Within GGA-PBEsol, a single Zn adatom at a B step (with a triangular microfacet) of Pd(111) (remark: the program warned about an electronic state) is found to have an energy at the lower step edge relative to the terrace of -0.720 eV.
a single Mg adatom at a close-packed step of Nb(110) was studied in RPBE (remark: the slab's magnetism may be an artefact), where its energy at the lower step edge relative to the terrace equals -0.514 eV.
Within r2SCAN+rVV10, a single Pd adatom at a close-packed step of V(110) is found to have an energy at the lower step edge relative to the terrace of -0.387 eV.
Within RPBE, a single In adatom at a close-packed step of Au(100) is found to have an energy at the lower step edge relative to the terrace of -0.034 eV.
Within r2SCAN+rVV10, a single adatom of Fe at a step of type A (square microfacet) on Zn(0001) (remark: the adatom is metastable, as it's lower once it enters or rearranges the surface; probably depends on the cell's size) is found to have an energy at the lower step edge relative to the terrace of -0.901 eV.
a single Co adatom at a close-packed step of Mo(110) was studied in RPBE (remark: functionals disagree on its spin), where its energy at the lower step edge relative to the terrace equals -0.357 eV.
Within RPBE, a single Zr adatom at a close-packed step of Pt(100) (remark: the adatom is metastable, as it's lower once it enters or rearranges the surface) is found to have an energy at the lower step edge relative to the terrace of -0.410 eV.
Within GGA-PBEsol, a single Al adatom at an Mg-substituted A-type step of Al(111), with every second edge atom replaced by Mg (remark: the adatom is metastable, as it's lower once it enters or rearranges the surface; the added element's arrangement is assumed) is found to have an energy at the lower step edge relative to the terrace of -0.674 eV.
Within r2SCAN+rVV10, a single Ta adatom at a B step (with a triangular microfacet) of Ir(111) (remark: the program warned about an electronic state) is found to have an energy at the lower step edge relative to the terrace of -1.096 eV.
a single platinum adatom at the B-type step edge, with its triangular microfacet, on osmium (0001) was studied in RPBE, where its energy at the lower step edge relative to the terrace equals -0.570 eV.
Within r2SCAN+rVV10, a single In adatom at a close-packed step of Cu(100) is found to have an energy at the lower step edge relative to the terrace of -0.402 eV.
a single Al adatom at a close-packed step of W(110) was studied in RPBE, where its energy at the lower step edge relative to the terrace equals -0.664 eV.
a single Ni adatom at a close-packed step of fcc Co(100) was studied in r2SCAN+rVV10, where its energy at the lower step edge relative to the terrace equals -0.652 eV.
a single molybdenum adatom at the B-type step edge, with its triangular microfacet, on zirconium (0001) was studied in GGA-PBEsol (remark: the adatom is metastable, as it's lower once it enters or rearranges the surface), where its energy at the lower step edge relative to the terrace equals -1.360 eV.
Within GGA-PBEsol, a single Co adatom at a close-packed step of Ta(110) (remark: functionals disagree on its spin) is found to have an energy at the lower step edge relative to the terrace of -0.658 eV.
a single adatom of Mn at a step of type A (square microfacet) on Hf(0001) was studied in r2SCAN+rVV10 (remark: functionals disagree on its spin; the slab's magnetism may be an artefact), where its energy at the lower step edge relative to the terrace equals -0.669 eV.